We ran DFT-HSE06 on Ca3NbVO8 in Cm (remark: doubtful: the cell and its end members may not have kept one structure) and found that its formation energy referenced to the C2/m phases of Ca3V2O8 and Ca3Nb2O8 is 11.46 meV/atom.